We ran HSE on the (Sn$_\text{Hf}$ + Ca$_\text{Hf}$) complex in monoclinic hafnium dioxide (charge -1, spin 1/2, about C1 symmetry, nucleus: O with 1 Sn at 2.00 Å, 1 Hf at 2.09 Å, 1 O at 2.16 Å and 1 Ca at 2.44 Å, with the most spin) (remark: this charge is never the stable one; the sign means little, as η is near 1) and found that its quadrupole coupling eQVzz/h of ¹⁷O is 7.56 MHz and its field-gradient asymmetry η is 0.94.

We ran r2SCAN on HSE06 geometries on C on O's site next to N on O's site in monoclinic ZrO2 (P21/c) (charge +2, spin 1/2, on the O site with 3 Zr at a mean 2.09 Å and the O site with 3 Zr at a mean 2.09 Å, about C1 symmetry, nucleus: O with 4 Zr at 2.12 to 2.37 Å, 3.53 Å from the atom with the most spin) and found that its quadrupole coupling eQVzz/h of ¹⁷O is -0.68 MHz and its net spin on the atom (in its Voronoi cell) is 0.011 electrons.

When Cl on O's site next to Zr on Al's site in α-Al2O3 (R-3c) (charge +1, spin 1/2, about C1 symmetry, nucleus: O with 3 Al at 1.85 to 2.04 Å and 1 Zr at 2.20 Å, 2.2 Å from the atom with the most spin) is calculated with r2SCAN on HSE06 geometries, the quadrupole coupling eQVzz/h of ¹⁷O is 2.26 MHz and the net spin on the atom (in its Voronoi cell) is 0.038 electrons.

When the S$_\text{O}$ defect in ordered Hf$_{0.5}$Zr$_{0.5}$O$_2$ (Pc) (polar orthorhombic phase, Hf and Zr in alternate (001) planes, charge +1, spin 1/2, on the O site with 2 Hf and 1 Zr at a mean 2.11 Å, about C1 symmetry, nucleus: O with 2 Hf at 2.07 to 2.20 Å and 1 Zr at 2.17 Å, 2.6 Å from the atom with the most spin) is calculated with DD-PBE0 on HSE06 geometries (remark: this charge is never the stable one; the sign means little, as η is near 1), the quadrupole coupling eQVzz/h of ¹⁷O is -1.04 MHz.

We ran r2SCAN on HSE06 geometries on the (Zn$_\text{Sn}$ + Al$_\text{Sn}$) complex in rutile stannic oxide (P4$_2$/mnm) (charge -2, spin 1/2, about Cs symmetry, nucleus: O with 1 Al at 1.96 Å and 2 Sn at 2.05 to 2.06 Å, 2.69 Å from the atom with the most spin, mean of 2 alike) and found that its quadrupole coupling eQVzz/h of ¹⁷O is 5.30 MHz and its net spin on the atom (in its Voronoi cell) is 0.034 electrons.

We ran r2SCAN on HSE06 geometries on vanadium (V, which isn't a vacancy) on La's site in hexagonal La2O3 (P-3m1) (charge 0, spin 1, about C3v symmetry, nucleus: O with 5 La at 2.43 to 2.80 Å, 3.46 Å from the atom with the most spin, mean of 3 alike) and found that its quadrupole coupling eQVzz/h of ¹⁷O is 1.05 MHz and its net spin on the atom (in its Voronoi cell) is 0.003 electrons.

When the Cu$_\text{Ge}$ defect in rutile germanium oxide (charge +1, spin 2, about C2v symmetry, nucleus: O with 3 Ge at 1.89 to 1.90 Å, 3.43 Å from the atom with the most spin, mean of 4 alike) is calculated with r2SCAN on HSE06 geometries (remark: not a gapped ground state in this method), the quadrupole coupling eQVzz/h of ¹⁷O is 7.16 MHz and the net spin on the atom (in its Voronoi cell) is 0.043 electrons.

We ran HSE on the (Hf$_\text{Si}$ + Hf$_\text{Si}$) complex in alpha-quartz silicon dioxide (charge -1, spin 1/2, about C1 symmetry, nucleus: O with 2 Hf at 1.93 to 1.97 Å, 1.97 Å from the atom with the most spin) (remark: the sign means little, as η is near 1) and found that its quadrupole coupling eQVzz/h of ¹⁷O is 1.32 MHz and its field-gradient asymmetry η is 0.99.